compound & space group & case & theory & remark & result \\
\hline
Ba$_{8}$As$_{4}$OH$_{2}$ & I4/mmm, #139 & ε_[001] = +1%, uniaxial & SevenNet-0 (machine-learned potential) & - & total energy per atom referenced to zero strain 0.506 meV atom⁻¹; uniaxial stress (+ tensile, − compressive) 0.505 GPa \\
ZnMg$_{3}$S$_{4}$ & Pm$\bar{3}$m, #221 & -1.5% isotropic strain within the (001) plane & RPBE & - & total energy per atom referenced to zero strain 3.933 meV atom⁻¹; mean in-plane stress (negative in compression) -2.319 GPa \\
willemite-II Si3N4 & I-43d & -1.5% biaxial strain in the (110) plane & GFN1-xTB (tight binding) & - & total energy per atom referenced to zero strain 6.065 meV atom⁻¹; mean in-plane stress (negative in compression) -6.320 GPa \\
Nb$_{4}$CN$_{3}$ & Pmm2, #25 & strained +2.25% in shear between [100] and [001] & PET-MAD-S 1.6 (machine-learned potential) & - & total energy per atom referenced to zero strain 2.898 meV atom⁻¹; shear stress σ$_{s}$ 3.750 GPa \\
HgCd$_{3}$Te$_{4}$ & Cm, #8 & +1% isotropic strain within the (100) plane & MACE-MPA-0 (machine-learned potential) & - & total energy per atom referenced to zero strain 1.462 meV atom⁻¹; mean in-plane stress (negative in compression) 0.632 GPa \\
SnTiBa$_{2}$O$_{6}$ & Pmm2, #25 & -0.75% isotropic strain within the (001) plane & rigid-ion Morse (force field) & doubtful & total energy per atom referenced to zero strain 1.272 meV atom⁻¹; mean in-plane stress (negative in compression) -2.054 GPa \\
TiZrBa$_{2}$O$_{6}$ & P4/mmm, #123 & ε_[110] = +2.4%, uniaxial & MACE-MPA-0+D3(BJ) (machine-learned potential) & - & total energy per atom referenced to zero strain 5.879 meV atom⁻¹; uniaxial stress (+ tensile, − compressive) 5.566 GPa \\
LaYAl2O6 & R32 & +2.4% biaxial strain in the (0001) plane, other dimensions held & PET-OMAD-S (machine-learned potential) & - & total energy per atom referenced to zero strain 17.82 meV atom⁻¹; mean in-plane stress (negative in compression) 10.76 GPa \\
In$_{4}$Se$_{3}$S & Pm$\bar{3}$m, #221 & ε_[111] = +3%, uniaxial & DFT (r2SCAN) & doubtful & total energy per atom referenced to zero strain 2.440 meV atom⁻¹ \\
pyrite-type platinum diphosphide & - & -1.5% isotropic strain within the (001) plane & PET-OMat-S (machine-learned potential) & - & total energy per atom referenced to zero strain 9.975 meV atom⁻¹; mean in-plane stress (negative in compression) -6.963 GPa \\
tetradymite-type Sb2SeTe2 & R-3m & +1.5% biaxial strain in the (0001) plane & PBE+D3(BJ) & - & total energy per atom referenced to zero strain 3.111 meV atom⁻¹; mean in-plane stress (negative in compression) 1.117 GPa \\
NbTaO$_{5}$ & Pm, #6 & biaxially strained by +2% in the (010) plane, cell otherwise fixed & DFT-PBE & - & total energy per atom referenced to zero strain 15.51 meV atom⁻¹; mean in-plane stress (negative in compression) 8.348 GPa \\
Ni$_{2}$CoCu$_{3}$P$_{3}$ & Amm2, #38 & biaxially strained by -1.5% in the (010) plane, cell otherwise fixed & PBE+rVV10L & doubtful: it includes the strain energy of another functional's geometry & total energy per atom referenced to zero strain 3.145 meV atom⁻¹ \\
Zn$_{3}$MgO$_{4}$ & P3m1, #156 & -2.4% isotropic strain within the (0001) plane & rigid-ion Morse (force field) & - & total energy per atom referenced to zero strain 8.099 meV atom⁻¹; mean in-plane stress (negative in compression) -4.791 GPa \\
GaSc$_{2}$N$_{3}$ & P$\bar{3}$m1, #164 & -1% isotropic strain within the (0001) plane & PET-OMAD-S (machine-learned potential) & - & total energy per atom referenced to zero strain 3.305 meV atom⁻¹; mean in-plane stress (negative in compression) -5.098 GPa \\
Mo$_{6}$Ta & Fmmm, #69 & ε_[010] = +1%, uniaxial & DFT-PBE & doubtful & total energy per atom referenced to zero strain 1.368 meV atom⁻¹ \\
Ti$_{2}$Si$_{3}$C$_{5}$ & R3m, #160 & ε_[1$\bar{1}$00] = -0.8%, uniaxial & DFT-PBEsol & - & total energy per atom referenced to zero strain 0.744 meV atom⁻¹; uniaxial stress (+ tensile, − compressive) -2.566 GPa \\
HfTi2NbSi4 & Pmmm & -1.2% biaxial strain in the (001) plane & MACE-MPA-0 (machine-learned potential) & - & total energy per atom referenced to zero strain 1.463 meV atom⁻¹; mean in-plane stress (negative in compression) -1.276 GPa \\
Hf2Sn2S7Se & Cm & -1% biaxial strain in the (001) plane & SevenNet-0 (machine-learned potential) & - & total energy per atom referenced to zero strain 1.209 meV atom⁻¹; mean in-plane stress (negative in compression) -0.809 GPa \\
EuGe2-type calcium disilicide & - & biaxially strained by -2.25% in the (11$\bar{2}$0) plane, cell otherwise fixed & DFT-PBEsol & doubtful & total energy per atom referenced to zero strain 10.52 meV atom⁻¹ \\
Cu2CdHfO4 & C2/m & +1% biaxial strain in the (001) plane & MACE-MPA-0 (machine-learned potential) & - & total energy per atom referenced to zero strain 1.924 meV atom⁻¹; mean in-plane stress (negative in compression) 2.079 GPa \\
MnAs$_{2}$O$_{6}$ & P$\bar{3}$1m, #162 & -2.4% uniaxial deformation along [11$\bar{2}$0], cell otherwise fixed & SevenNet-0 (machine-learned potential) & - & total energy per atom referenced to zero strain 5.770 meV atom⁻¹; uniaxial stress (+ tensile, − compressive) -7.182 GPa \\
monoclinic hafnia & - & biaxially strained by +2% in the (001) plane, cell otherwise fixed & DFT-PBE & doubtful & total energy per atom referenced to zero strain 13.91 meV atom⁻¹ \\
Mo$_{3}$WSeTe$_{7}$ & Pm, #6 & +0.8% isotropic strain within the (001) plane & r²SCAN+D3(BJ) & doubtful & total energy per atom referenced to zero strain 1.360 meV atom⁻¹ \\